{"compound": "(001) CuNa₃Nb₄O₁₂ surface", "space_group": "P1̄", "system": "on: cation", "method": "r2SCAN meta-GGA", "ΔE_ads(CO) at a metal/metalloid cation site [eV]": -1.19, "ΔE_ads(H₂O) at a metal/metalloid cation site [eV]": -0.50, "adsorption energy difference (CO minus H₂O) at a metal or metalloid cation site [eV]": -0.68}
{"compound": "(001) O₁₁Pb₈Tc₂ surface", "space_group": "P4/nnc", "system": "on: cation", "method": "r2SCAN meta-GGA", "ΔE_ads(CO) at a metal/metalloid cation site [eV]": -1.74}